First-principles data

formula; space group; system; theory; result
Cu₂InY; No. 194; -; DFT-r2SCAN; "Re(ε) at 633 nm 3.0; imaginary dielectric function ε_2(633 nm) 9.4"
Ba₂MgZn; No. 123; -; DFT-r2SCAN; "mean atoms-in-molecules (AIM) charge on Ba 0.95 e; mean atoms-in-molecules (AIM) charge on Mg -0.77 e; mean atoms-in-molecules (AIM) charge on Zn -1.13 e"
Sc2NiPt; Fm-3m; -; DFT-r2SCAN; "Sc 3d PDOS at E_F (states/eV/Sc atom) 0.51; Ni 3d PDOS at E_F (states/eV/Ni atom) 0.56; Pt 5d PDOS at E_F (states/eV/Pt atom) 0.21"
C₃₀H₂₄Cl₂CuN₄O₂; No. 2; -; r2SCAN+rVV10; "effective mass of holes at an angle of 8° to [101] 4.5 m_e; effective mass of holes at an angle of 3° to [101̄] 8.5 m_e"
BaIn₂Te₄Th; No. 10; -; r2SCAN+rVV10; "Th 5f electron count per atom (filled states) 0.6; VBM-referenced center of mass of the occupied Th 5f partial DOS -2.21 eV; Te 5s electron count per atom (filled states) 1.7; VBM-referenced center of mass of the occupied Te 5s partial DOS -11.28 eV; Te 5p electron count per atom (filled states) 4.6; VBM-referenced center of mass of the occupied Te 5p partial DOS -2.87 eV"
BaRhIn6; P4/mmm; -; DFT-r2SCAN; "absorption cross section per unit volume of a small sphere in water from 400 to 700 nm 16 μm²/μm³; absorption cross section per unit volume of a small sphere in water from 700 to 1350 nm 6.0 μm²/μm³"
La8PdSn2; C2/m; -; DFT-r2SCAN; "plasma frequency 2.08 eV; rms electron group velocity at E_F 2.44 ×10⁵ m/s; λ × ρ_0 29.4 ×10⁻¹⁶ Ω m²; smallest principal plasma frequency 1.72 eV; largest principal value of ω_p 2.31 eV; product of resistivity and electron mean free path along the most favourable axis 24.8 ×10⁻¹⁶ Ω m²"
AsMgPSn; No. 9; -; r2SCAN+rVV10 shifted to the HSE06 gap; "long-wavelength refractive index 2.97; high-frequency dielectric constant 8.80; real part of the complex refractive index at 589 nm 3.52; birefringence Δn at long wavelengths 0.040; 589 nm birefringence 0.068; threshold energy for direct absorption of 1 per micrometer 1.82 eV"
In₉La₂Sr; No. 123; -; DFT-r2SCAN; "absorption cross section per unit volume of a small sphere in water from 400 to 700 nm 17 μm²/μm³; absorption cross section per unit volume of a small sphere in water from 700 to 1350 nm 2.8 μm²/μm³"
H₂PaSiTc; No. 63; -; DFT-r2SCAN; "CIELAB lightness L* 78; CIELAB a* 1; b* value 10; chroma C* 10"
H₆IrLiRb₂; No. 164; -; r2SCAN shifted to the HSE06 gap; "long-wavelength refractive index 1.75; high-frequency dielectric constant 3.07; real part of the complex refractive index at 589 nm 1.79; birefringence Δn at long wavelengths 0.033; 589 nm birefringence 0.039; Abbe coefficient 30"
Ca₆Rh₂Sn; No. 71; 119Sn Mössbauer spectrum; DFT-r2SCAN; site-averaged isomer shift δ_IS (CaSnO₃ or SnO₂ reference) 1.89 mm/s